With SevenNet-0 (machine-learned potential), we obtain for As3BN4 (space group P-43m) a mean atomic volume of 10.1 A^3/atom.

With hybrid DFT (HSE06), we obtain for NiSi2P3 (space group Imm2, #44) (remark: doubtful: it includes the strain energy of another functional's geometry) a formation energy of -0.31 eV atom⁻¹.

With rev-vdW-DF2, we obtain for InAgCu4 (space group Cmmm, #65) a formation energy of 0.04 eV atom⁻¹.

With DFT (LDA), we obtain for WZrSe3Te (space group P3m1, #156) a mean atomic volume of 22.1 A^3/atom.

Calculations on Ca3PBr3 (space group Pm-3m, #221) (-1.5% [001] uniaxial strain, lateral dimensions fixed) with DFT (r2SCAN) yield an E_strain of 2.013 meV per atom and a longitudinal stress in uniaxial tension (+) or compression (−) of -1.539 GPa.

With DFT (r2SCAN), we obtain for AuPd3 (space group I4/mmm, #139) (biaxially strained by -2.25% in the (100) plane) (remark: without LO-TO splitting) an ω_max(Γ) of 210 cm-1.

Calculations on RuW7 (space group C2/m, #12) with DFT-PBEsol yield a bulk elastic modulus of 322 GPa.

Calculations on ZnAuAgSiSe4 (space group I-4, #82) with r²SCAN-L yield a mean atomic volume of 24.3 A^3/atom.

With r²SCANh, we obtain for GaCu2BTeSe3 (space group P1, #1) a computed band-gap energy of 1.77 eV.

With PET-MAD-S 1.6+D3(BJ) (machine-learned potential), we obtain for ordered MgSe0.5Te0.5 (space group R3m, #160) a κl,avg (300 K) of 13.10 W/(m K), an in-plane (⊥ c) lattice thermal conductivity at 300 K of 13.98 W/(m K), a lattice thermal conductivity in the c direction at 300 K of 11.35 W/(m K) and a Tr(κL)/3 at 300 K with zero isotopic mass variance of 13.90 W/(m K).

Calculations on HfSi (space group P63/mmc) with SevenNet-l3i5 (machine-learned potential) yield an energy relative to the Cmcm phase of 794.8 meV per atom.

Calculations on La3KCs2TeSe5 (space group Cm, #8) with DFT (r2SCAN) yield a mean high-frequency relative permittivity of 4.892 and a mean long-wavelength refractive index of 2.212.

Calculations on AlIn4N2Sb3 (space group R3m, #160) with DFT-PBEsol yield a mean atomic volume of 24.8 A^3/atom.

With PET-OMat-S (machine-learned potential), we obtain for Ga2In2As3Sb (space group P3m1, #156) an elastic stiffness constant C44 of 22.28 GPa, a νH of 0.282, an estimated Vickers hardness (empirical correlation) of 3.611 GPa, a polycrystalline longitudinal sound velocity of 3.878 km s⁻¹, a shear sound speed (polycrystalline) of 2.137 km s⁻¹ and a Debye temperature from elastic wave velocities of 232.5 K.

With RPA@r²SCAN, we obtain for VTi (space group Pm-3m, #221) (remark: not the ground state; doubtful: it includes the strain energy of another functional's geometry) a formation energy of 0.15 eV atom⁻¹.

Calculations on AgCuB2S4 (space group I-4, #82) with PBEsol+U yield a mean atomic volume of 14.8 A^3/atom.